formula, symmetry, case, theory, remark, result
BN, F-43m, "Be on B's site next to C on B's site, in its lowest form at each charge", DFT (r2SCAN), the pair may not be bound; one charge would lose its carrier to a band; not checked against measurements, transition level above valence band (0/-2) 5.04 eV; pressure coefficient of the transition level's height above the valence band (0/-2) 17 meV/GPa; pressure coefficient of the transition level's depth below the conduction band (0/-2) -14 meV/GPa
wurtzite GaN, P63mc, "Pb on Ga's site, charge -1, no free-carrier scattering, averaged over directions", r2SCAN + T-matrix and Boltzmann transport, "this method missed its lab check on dopants that give free carriers; the defect's scattering is probably a little low; rough, as it's largely extrapolated to long waves", lattice thermal conductivity at 300 K (1e21 defects/cm³) 22.1 W/(m K)
"aqueous conversion of [Ba(C2H4NO2)(H2O)8]⁺ (capped square antiprismatic, singlet, ligand bound by 1 carboxyl O) to [Ba(C2H4NO2)(H2O)7]⁺ (dodecahedral, singlet, ligand bound by 1 carboxyl O)", -, "balanced by liquid water; ligand, in any protonation state: glycinate", PBE0-D3(BJ)/SMD//B3LYP-D4 with no outer waters, not checked against measurements, standard Gibbs energy change at 25 °C -2.7 kJ/mol
subsurface interstitial N under the stepped Mo(321) surface, -, "the most weakly bound atom of an adsorbed layer of 5.4 N atoms/nm² (3 per cell), with the others left on the surface, most stable site up to 2.15 Å deep", rev-vdW-DF2, this method missed its lab check on pure metals, energy relative to N on the surface 1.11 eV
Pt in place of one Ti atom 5.1 Å below the Si/Ti-terminated Ti5Si3(0001) surface, -, -, rev-vdW-DF2, -, height of Pt above the clean surface's top atoms -5.08 Å; displacement of Pt from the lattice site 0.08 Å; distance from Pt to the nearest Si 2.57 Å; distance from Pt to the nearest Ti 3.08 Å; Bader charge of Pt -1.30 e; largest displacement of a host atom 0.09 Å
NbC, "Fm-3m, no. 225", "interstitial fluorine (F_{i}), another low site, F takes a site of C and pushes that atom out, F next to 6 Nb and 4 C, host C displaced off the lattice sites, 0.42 Å from the nearest ideal C site", r2SCAN+rVV10 on rescaled r2SCAN geometries, not checked against measurements, "relative energy (above r2SCAN's most stable site, which has F next to 6 Nb and 4 C, host C displaced off the lattice sites; without zero-point energy) 0.08 eV"
"hydroxylated monoclinic HfO2(-111), with 2.3 terminal OH and 2.3 bridging OH per nm²", -, "band of the O-H stretch of hydrogen-bonded OH bonded to two Hf (the lower in wavenumber of 2 such; one mode per cell) at the reacting site after the step O-H* + Si(nPr)Cl3 → O-Si(nPr)Cl2* + HCl, 1.3 nm² cell", r2SCAN+rVV10, such values missed their lab check in r2SCAN+rVV10; the product may have lower forms, harmonic wavenumber 3266 cm-1; harmonic wavenumber with D in place of H 2381 cm-1
amorphous In-Ga-Zn oxide (In:Ga:Zn = 1:4:1), -, "O atom (bonded to 1 In, 1 Ga and 1 Zn; 3.74 Å from the defect) at an O vacancy with one H 2.6 Å away (charge -1; as H on metal; the missing O was bonded to 1 In and 2 Ga; the metals nearest to the vacant site are Ga at 1.4 Å, In at 1.9 Å, Ga at 2.1 Å, Zn at 3.1 Å and Ga at 3.4 Å)", DFT (r2SCAN), "not checked against measurements; a learned potential made the glass; metals trap two of the electrons, and in HSE06 such forms are almost never as stable as charge +1; without the cell's charged background, about 0.2 eV higher per unit of positive charge; with the core hole its sign may differ", initial-state O 1s binding-energy shift (relative to its element's mean in the defect-free film) -0.71 eV; initial-state O 1s binding-energy shift (relative to the same atom without the defect) -0.22 eV